At the scalar-relativistic r2SCAN level, an isolated pair of neutral Mo and Sb atoms (lowest electronic state found, head-on collision, by centre-of-mass energy) (remark: not checked against measurements) shows a r_min(E = 1000 eV) of 0.705 Å and a r_min(E = 3000 eV) of 0.504 Å.
According to r2SCAN + a Boltzmann size-effect model, Ni₂CaGe₂ (I4/mmm, tetragonal) ((101)-oriented single crystal, current in the (101) plane at 90° to [010], completely diffuse boundary scattering at the surfaces) (remark: not checked against measurements; its bulk resistivity comes from a calculation that missed its lab check) has a square-wire resistivity at 295 K and 5 nm linewidth of 37.2 μΩ-cm, a square-wire resistivity at 295 K and 10 nm linewidth of 26.4 μΩ-cm and a square-wire resistivity at 295 K and 20 nm linewidth of 21.2 μΩ-cm.
According to scalar-relativistic MP2, the isolated neutral He–Se diatomic system (lowest-lying state found, measured from the free-atom dissociation limit) (remark: not checked against measurements) has an interaction energy ΔE_int at 0.3 Å of 568.3 eV, an interaction energy ΔE_int at 0.35 Å of 397.1 eV, an interaction energy ΔE_int at 0.4 Å of 289.6 eV, an interaction energy ΔE_int at 0.45 Å of 217.0 eV, an interaction energy ΔE_int at 0.5 Å of 164.8 eV and an interaction energy ΔE_int at 0.6 Å of 95.77 eV.
At the scalar-relativistic r2SCAN level, an isolated pair of neutral Cu and Pt atoms (lowest electronic state found) shows an E(next) − E(lowest) for the electron configurations found at R = 1.8 Å of 0.26 eV, an E(next) − E(lowest) for the electron configurations found at R = 2 Å of 0.15 eV and an E(next) − E(lowest) for the electron configurations found at R = 2.2 Å of 0.08 eV.
According to RPBE on rescaled r2SCAN geometries, an isolated 1.85 nm thick (0001) slab of WC (P6̄m2, hexagonal) (thickness 13 atomic layers, two W-terminated surfaces, T = 300 K, I ∥ [112̄0]) (remark: not checked against measurements) has a width-normalized ballistic conductance at ΔEF = -0.2 eV of 9.98 G₀/nm, a width-normalized ballistic conductance at ΔEF = -0.1 eV of 9.11 G₀/nm, a width-normalized ballistic conductance at ΔEF = +0.1 eV of 7.45 G₀/nm and a width-normalized ballistic conductance at ΔEF = +0.2 eV of 6.82 G₀/nm.
At the CCSD(T)//ωB97X-D3(BJ) level, the electron-attachment-induced cleavage of vapor-phase RuF(NH₂) into neutral Ru(NH₂) and the atomic fluorine anion (remark: not checked against measurements) shows a reaction threshold energy from thermochemistry at 0 K of 1.78 eV.
According to ωB97M-V/C-PCM//B3LYP-D4, Si-H bond cleavage in SiH₂(GeH₃)-H (SiGe cluster model) by aqueous HF (3 additional explicit water molecules, 1 M etchant, associative mechanism) (remark: this method missed its lab check) has a G(reactant complex) − G(separated reactants) at 25 °C of 37.3 kJ mol⁻¹, a free energy of the adduct intermediate relative to the isolated reactants at 25 °C of 87.2 kJ mol⁻¹, a ΔG(TS2, Si–H cleavage + H transfer) vs. separated reactants at 25 °C of 94.1 kJ mol⁻¹ and a relative Gibbs energy of the post-reaction complex (25 °C, separated reactants as zero) of -37.3 kJ mol⁻¹.
At the HSE06 on r2SCAN geometries level, an In atom (bonded to 5 O at 2.05 to 2.20 Å) in a-In–Ga–Zn–O with cation ratio In:Ga:Zn = 1:1:2 (quenched sample no. 5, free of defects) (remark: such values missed their lab check, which had only other elements; a learned potential made the glass) shows a ¹¹⁵In NMR quadrupolar coupling parameter C_Q of 411 MHz.